Calculated properties

| crystal | symmetry | theory | calculated direct gap E_g^dir [eV] |
|---|---|---|---|
| CaZrV2O7 | C2 | r2SCAN+U | 0.95 |